Calculated properties

Task: estimate the r2SCAN result for GeP₃ (R3̄m, rhombohedral).
Answer: electron phonon coupling lambda 0.39, three lowest branches share of lambda 31 %, superconducting temperature 0.23 K, superconducting temperature anisotropic 0.30 K, superconducting temperature by McMillan's formula 0.28 K and superconducting temperature by Allen and Dynes formula 0.29 K

Task: estimate the r2SCAN+U+rVV10 result for NiO₂ (P6₃mc, hexagonal) (calculated at 600 K).
Answer: lattice thermal conductivity within one 100 nm grain (a) 98 W/(m K), lattice thermal conductivity within one 100 nm grain (b) 98 W/(m K) and lattice thermal conductivity within one 100 nm grain (c) 1.1 W/(m K)

Q: What does r2SCAN give for MnAg₄Ge₂S₇ (Cc, monoclinic) (calculated at 300 K)?
A: The cubic forces at classical thermal displacements percent of harmonic is 23, the four phonon percent of heat carrying phonons scattering is 31 and the tunnelling percent of conductivity is 50.

Q: What does HSE06 + SOC give for hole carriers in AuYO₂ (R3̄m, rhombohedral)?
A: The Seebeck coefficient at 900 K (doping 1e+18 per cm³) is 838 μV/K, the Seebeck coefficient at 900 K (doping 1e+19 per cm³) is 640 μV/K, the Seebeck coefficient at 900 K (doping 1e+20 per cm³) is 441 μV/K and the Seebeck coefficient at 900 K (doping 1e+21 per cm³) is 242 μV/K.

Q: What does r2SCAN+rVV10 give for Zn₂CdSe₃ (Cc, monoclinic)?
A: The computed least direct gap is 1.51 eV.

Q: What does r2SCAN give for double perovskite MgBa₂TeO₆ (calculated at 600 K)?
A: The frequency below which heat is carried in 100 nm grains (50%) is 77 cm-1 and the frequency below which heat is carried in 100 nm grains (90%) is 285 cm-1.

Q: What does r2SCAN give for IrSb3 (Im-3)?
A: The band edge's slope at 300 K (valence edge at a fixed lattice) is 0.09 meV/K, the band edge's zero point shift (valence edge at a fixed lattice) is 12 meV and the band edge's shift at 300 K (valence edge at a fixed lattice) is 32 meV.

Q: What does r2SCAN give for ordered Mg₀.₇₅Cd₀.₂₅O (Pmn2₁, orthorhombic) (remark: signs depend on the cell's orientation)?
A: The Pockels coefficient (r33) is -3.53 pm/V, the Pockels coefficient (r13) is 1.24 pm/V, the Pockels coefficient (r23) is 1.23 pm/V, the Pockels coefficient (r42) is 1.08 pm/V and the Pockels coefficient (r51) is 1.01 pm/V.

Task: estimate the r2SCAN result for Ti3Nb2C4 (C2/m).
Answer: formation energy -0.86 eV per atom

Q: What does r2SCAN give for CsPO2F2 (Pnma)?
A: The mean on site force constant (Cs) is 31 N/m, the mean on site force constant (P) is 1095 N/m, the mean on site force constant (O) is 382 N/m and the mean on site force constant (F) is 212 N/m.

Q: What does r2SCAN + SOC give for hole carriers in PtAgAsS₂ (Cmc2₁, orthorhombic) (remark: The undoped crystal's own electrons and holes change the coefficient by 10 μV/K or more up to 10¹⁸ per cm³ at 300 K, up to 10¹⁹ at 600 K and up to 10²⁰ at 900 K, and the second set's often at heavier doping and lower temperature too. Those values, of which some even have their sign reversed, hang on the gap, and on giving electrons and holes the same relaxation time. r2SCAN usually makes a gap too narrow. HSE06 gives these bands a gap of 0.69 eV)?
A: The Seebeck coefficient at 300 K (doping 1e+18 per cm³) is 354 μV/K, the Seebeck coefficient at 300 K (doping 1e+19 per cm³) is 243 μV/K, the Seebeck coefficient at 300 K (doping 1e+20 per cm³) is 86 μV/K and the Seebeck coefficient at 300 K (doping 1e+21 per cm³) is 41 μV/K.

Q: What does r2SCAN+U give for FeAs₂O₆ (C2/m, monoclinic)?
A: The nearest neighbours (As–O) is 1.83 Å and the nearest neighbours (Fe–O) is 2.17 Å.

Q: What does r2SCAN give for Nb₂Mg₃O₈ (Cmce, orthorhombic)?
A: The highest phonon frequency is 891 cm-1, the highest longitudinal phonon frequency at gamma is 891 cm-1, the mean phonon frequency is 393 cm-1, the Debye temperature of the mean phonon frequency is 753 K, the widest phonon gap is 122 cm-1 and the zero point energy is 73.0 meV/atom.

Task: estimate the r2SCAN+U result for InCr(BO3)2 (R-3) (at 300 K).
Answer: lattice thermal conductivity (a) 22 W/(m K), lattice thermal conductivity (b) 22 W/(m K) and lattice thermal conductivity (c) 19 W/(m K)

Q: What does r2SCAN give for Sc3GaO6 (Cmc21)?
A: The largest Pockels coefficient is 2.84 pm/V, the largest n3r is 27.2 pm/V and the largest n3r over the permittivity along the field is 1.65 pm/V.

Q: What does r2SCAN+rVV10 give for Cd₃Na₂Br₈ (C2/m, monoclinic)?
A: The rms displacement at 298 K (Br, a) is 0.171 Å, the rms displacement at 298 K (Br, b) is 0.158 Å and the rms displacement at 298 K (Br, c) is 0.164 Å.